First-principles data

r²SCAN predicts that Ag2 Ca5 Sn1 (I4/mcm) has a NN Ag–Ag separation of 2.75 Å, a shortest Ca–Ag bond length of 3.18 Å and a shortest Ca–Sn bond length of 3.37 Å. r²SCAN+rVV10 predicts that Bi2 Sb1 Sc4 Se1 (P2/m) has a partial DOS of Sc 3d states at E$_F$ per eV and Sc atom of 0.53, a partial DOS of Bi 6s states at E$_F$ per eV and Bi atom of 0.002, a partial DOS of Bi 6p states at E$_F$ per eV and Bi atom of 0.084, a partial DOS of Sb 5s states at E$_F$ per eV and Sb atom of 0.003, a partial DOS of Sb 5p states at E$_F$ per eV and Sb atom of 0.064 and a partial DOS of Se 4p states at E$_F$ per eV and Se atom of 0.041. r²SCAN gives RhPdCuSn (F-43m) a CIELAB lightness of 76, an a* value of 2, a CIELAB yellow-blue coordinate b* of 9 and a CIELAB chroma C* of 9. r²SCAN+U+rVV10 gives Mg1 O20 V8 (Pm) a N(E$_F$) of 0.089 per eV per atom.